When a freestanding 2.9 nm (0001) film of Re (P6_3/mmc) (13 atomic layers thick, [11-20] transport direction, T = 300 K) is calculated with RPBE on rescaled r2SCAN geometries (remark: not checked against measurements; a lower magnetic state may have been missed), the width-normalized ballistic conductance at ΔE_F = -0.2 eV is 46.1 G₀/nm, the width-normalized ballistic conductance at ΔE_F = -0.1 eV is 43.1 G₀/nm, the width-normalized ballistic conductance at ΔE_F = +0.1 eV is 38.5 G₀/nm and the width-normalized ballistic conductance at ΔE_F = +0.2 eV is 37.8 G₀/nm.